DFT results

amorphous In-Ga-Zn oxide (In:Ga:Zn = 1:3:2), O atom (bonded to 2 Ga and 1 Zn; 3.71 Å from the defect) at interstitial H (charge -1; as H on metal; nearest metals Zn at 1.8 Å, In at 1.8 Å, Ga at 2.6 Å, Zn at 2.9 Å and Zn at 3.0 Å)
functional: HSE06 on r2SCAN geometries
remark: such values missed their lab check; a learned potential made the glass; usually not the lowest form at this charge
quadrupole coupling C_Q of ¹⁷O: 5.19 MHz

amorphous InGaZnO4, O atom (bonded to 2 In and 1 Ga; 2.49 Å from the defect) at interstitial H (charge -1; as H on metal; nearest metals Ga at 1.6 Å, In at 2.1 Å, In at 2.7 Å, Zn at 3.3 Å and In at 3.4 Å)
functional: DFT-r2SCAN
remark: such values missed their lab check; a learned potential made the glass; usually not the lowest form at this charge
quadrupole coupling C_Q of ¹⁷O: 4.77 MHz
field-gradient asymmetry η: 0.44

amorphous In-Ga-Zn-O (In:Ga:Zn = 3:1:1), O atom (bonded to 3 In and 1 Zn; 1.63 Å from the defect) at interstitial H (charge +1; as a hydroxyl; nearest metals In at 2.4 Å, In at 2.8 Å, Zn at 2.8 Å, In at 2.8 Å and In at 2.9 Å)
functional: HSE06 on r2SCAN geometries
remark: such values missed their lab check; a learned potential made the glass; the sign means little, as η is near 1
quadrupole coupling C_Q of ¹⁷O: -3.31 MHz

amorphous In-Ga-Zn oxide (In:Ga:Zn = 3:1:2), O atom (bonded to 3 In and 1 Zn; 3.32 Å from the defect) at interstitial H (charge -1; as H on metal; nearest metals In at 1.7 Å, Ga at 2.9 Å, In at 3.0 Å, In at 3.4 Å and In at 3.4 Å)
functional: HSE06 on r2SCAN geometries
remark: such values missed their lab check; a learned potential made the glass; usually not the lowest form at this charge
quadrupole coupling C_Q of ¹⁷O: 2.33 MHz

amorphous In-Ga-Zn-O (In:Ga:Zn = 5:1:6), O atom (bonded to 1 In and 2 Zn; to 1 In and 3 Zn without the defect; 2.78 Å from the defect) at interstitial H (charge -1; as H on metal; nearest metals Zn at 1.7 Å, Zn at 1.8 Å, In at 2.6 Å, In at 2.9 Å and Ga at 3.0 Å)
functional: DFT-r2SCAN
remark: such values missed their lab check; a learned potential made the glass; usually not the lowest form at this charge; the sign means little, as η is near 1
quadrupole coupling C_Q of ¹⁷O: 5.06 MHz
field-gradient asymmetry η: 0.96

indium gallium oxide (amorphous, 1 In per 1 Ga), O atom (bonded to 1 In and 2 Ga at 1.88 to 2.18 Å), defect-free, melt-quenched sample 2
functional: r2SCAN with semicore states
remark: such values missed their lab check; a learned potential made the glass
quadrupole coupling C_Q of ¹⁷O: 4.58 MHz

amorphous In-Ga-Zn-O (In:Ga:Zn = 1:1:4), O atom (bonded to 3 In and 1 Zn; 3.19 Å from the defect) at an O vacancy holding one H (charge +1; as H on metal; the missing O was bonded to 1 In and 2 Zn; nearest metals Zn at 1.8 Å, In at 2.0 Å, Zn at 3.0 Å, Zn at 3.1 Å and Ga at 3.1 Å)
functional: HSE06 on r2SCAN geometries
remark: such values missed their lab check; a learned potential made the glass
quadrupole coupling C_Q of ¹⁷O: 1.50 MHz

gallium zinc oxide (amorphous, 5 Ga per 1 Zn), O atom (bonded to 3 Ga and 1 Zn; 2.67 Å from the defect) at an O vacancy holding one H (charge -1; as H on metal; the missing O was bonded to 3 Ga; nearest metals Ga at 1.5 Å, Ga at 1.7 Å, Ga at 2.1 Å, Ga at 3.2 Å and Ga at 3.4 Å)
functional: LAK on r2SCAN geometries
remark: such values missed their lab check; a learned potential made the glass; metals trap two of the electrons, and in HSE06 such forms are almost never as stable as charge +1
quadrupole coupling C_Q of ¹⁷O: 4.15 MHz

amorphous In-Ga oxide (In:Ga = 1:2), O atom (bonded to 2 In and 2 Ga at 1.96 to 2.26 Å), defect-free, quenched sample 1
functional: HSE06 on r2SCAN geometries
remark: such values missed their lab check; a learned potential made the glass
quadrupole coupling C_Q of ¹⁷O: 1.16 MHz

amorphous In-Ga-Zn-O (In:Ga:Zn = 4:1:1), O atom (bonded to 3 In and 1 Zn at 2.06 to 2.29 Å), defect-free, melt-quenched sample 2
functional: HSE06 on r2SCAN geometries
remark: such values missed their lab check; a learned potential made the glass
quadrupole coupling C_Q of ¹⁷O: -3.67 MHz

amorphous In-Ga-Zn-O (In:Ga:Zn = 5:1:3), O atom (bonded to 2 In and 2 Zn at 1.89 to 2.32 Å), defect-free, melt-quenched sample 3
functional: r2SCAN with semicore states
remark: such values missed their lab check; a learned potential made the glass
quadrupole coupling C_Q of ¹⁷O: 0.64 MHz

indium gallium oxide (amorphous, 3 In per 1 Ga), O atom (bonded to 3 In and 1 Ga at 1.90 to 2.49 Å), defect-free, melt-quenched sample 2
functional: r2SCAN with semicore states
remark: such values missed their lab check; a learned potential made the glass; the sign means little, as η is near 1
quadrupole coupling C_Q of ¹⁷O: -2.37 MHz

indium zinc oxide (amorphous, 1 In per 2 Zn), O atom (bonded to 2 In and 2 Zn at 1.89 to 2.30 Å), defect-free, melt-quenched sample 2
functional: r2SCAN with semicore states
remark: such values missed their lab check; a learned potential made the glass
quadrupole coupling C_Q of ¹⁷O: -2.02 MHz

amorphous In-Ga oxide (In:Ga = 1:5), O atom (bonded to 3 Ga; 2.66 Å from the defect) at interstitial H (charge -1; as H on metal; nearest metals Ga at 1.5 Å, Ga at 2.5 Å, In at 2.5 Å, Ga at 3.0 Å and Ga at 3.2 Å)
functional: DFT-r2SCAN
remark: such values missed their lab check; a learned potential made the glass; usually not the lowest form at this charge; includes a lasting rearrangement of the glass
quadrupole coupling C_Q of ¹⁷O: 4.40 MHz
field-gradient asymmetry η: 0.89

amorphous In-Ga-Zn-O (In:Ga:Zn = 2:1:1), O atom (bonded to 2 In and 1 Zn; to 3 In and 1 Zn without the defect; 3.14 Å from the defect) at an O vacancy (charge 0; the missing O was bonded to 3 In and 1 Zn; nearest metals Zn at 1.8 Å, In at 1.9 Å, In at 2.1 Å, In at 2.2 Å and In at 3.6 Å)
functional: LAK on r2SCAN geometries
remark: such values missed their lab check; a learned potential made the glass; includes a lasting rearrangement of the glass
quadrupole coupling C_Q of ¹⁷O: 4.26 MHz

gallium zinc oxide (amorphous, 1 Ga per 2 Zn), O atom (bonded to 2 Ga and 2 Zn; 2.95 Å from the defect) at an O vacancy holding one H (charge -1; as H on metal; the missing O was bonded to 2 Ga and 2 Zn; nearest metals Ga at 1.8 Å, Zn at 2.6 Å, Zn at 2.8 Å, Zn at 3.3 Å and Zn at 3.4 Å)
functional: LAK on r2SCAN geometries
remark: such values missed their lab check; a learned potential made the glass; metals trap two of the electrons, and in HSE06 such forms are almost never as stable as charge +1; includes a lasting rearrangement of the glass
quadrupole coupling C_Q of ¹⁷O: -2.83 MHz

gallium zinc oxide (amorphous, 2 Ga per 1 Zn), O atom (bonded to 2 Ga and 1 Zn at 1.84 to 2.03 Å), defect-free, melt-quenched sample 1
functional: r2SCAN with semicore states
remark: such values missed their lab check; a learned potential made the glass
quadrupole coupling C_Q of ¹⁷O: 5.45 MHz

amorphous In-Ga-Zn-O (In:Ga:Zn = 1:4:1), O atom (bonded to 1 In and 2 Ga; 3.28 Å from the defect) at an O vacancy holding one H (charge +1; as H on metal; the missing O was bonded to 1 In and 2 Ga; nearest metals Ga at 1.9 Å, In at 2.5 Å, Ga at 2.9 Å, Ga at 2.9 Å and Ga at 3.3 Å)
functional: DFT-r2SCAN
remark: such values missed their lab check; a learned potential made the glass
quadrupole coupling C_Q of ¹⁷O: 5.18 MHz
field-gradient asymmetry η: 0.51

amorphous In-Ga-Zn-O (In:Ga:Zn = 2:2:1), O atom (bonded to 3 In; to 3 In and 1 Zn without the defect; 3.98 Å from the defect) at interstitial H (charge -1; as a hydroxyl; nearest metals Zn at 2.5 Å, In at 2.7 Å, Zn at 2.7 Å, In at 3.0 Å and Ga at 3.1 Å)
functional: LAK on r2SCAN geometries
remark: such values missed their lab check; a learned potential made the glass; metals trap two of the electrons, and in HSE06 such forms are almost never as stable as charge +1
quadrupole coupling C_Q of ¹⁷O: 4.20 MHz

amorphous In-Ga-Zn-O (In:Ga:Zn = 1:1:2), O atom (bonded to 1 In and 3 Zn; 2.98 Å from the defect) at an O vacancy (charge 0; the missing O was bonded to 2 Ga and 1 Zn; nearest metals Ga at 1.4 Å, Ga at 1.4 Å, Zn at 2.1 Å, In at 3.1 Å and Zn at 3.2 Å)
functional: DFT-r2SCAN
remark: such values missed their lab check; a learned potential made the glass
quadrupole coupling C_Q of ¹⁷O: 2.62 MHz
field-gradient asymmetry η: 0.67

a-Ga2O3, O atom (bonded to 3 Ga; 2.75 Å from the defect) at an O vacancy (charge +2; the missing O was bonded to 3 Ga; nearest metals Ga at 2.2 Å, Ga at 2.3 Å, Ga at 2.7 Å, Ga at 3.3 Å and Ga at 3.8 Å)
functional: DFT-r2SCAN
remark: such values missed their lab check; a learned potential made the glass
quadrupole coupling C_Q of ¹⁷O: 6.92 MHz
field-gradient asymmetry η: 0.41

amorphous In-Ga-Zn-O (In:Ga:Zn = 2:1:2), O atom (bonded to 3 In; 3.89 Å from the defect) at an O vacancy holding one H (charge -1; as H on metal; the missing O was bonded to 1 In, 1 Ga and 1 Zn; nearest metals Ga at 1.8 Å, Zn at 2.0 Å, In at 2.5 Å, Zn at 3.0 Å and Zn at 3.3 Å)
functional: LAK on r2SCAN geometries
remark: such values missed their lab check; a learned potential made the glass; it may ionize in a larger cell; metals trap two of the electrons, and in HSE06 such forms are almost never as stable as charge +1; includes a lasting rearrangement of the glass
quadrupole coupling C_Q of ¹⁷O: 4.37 MHz

indium zinc oxide (amorphous, 1 In per 1 Zn), O atom (bonded to 3 In and 1 Zn; 3.82 Å from the defect) at interstitial H (charge +1; as a hydroxyl; nearest metals In at 2.3 Å, Zn at 2.5 Å, In at 2.6 Å, In at 2.6 Å and In at 2.9 Å)
functional: LAK on r2SCAN geometries
remark: such values missed their lab check; a learned potential made the glass
quadrupole coupling C_Q of ¹⁷O: 2.11 MHz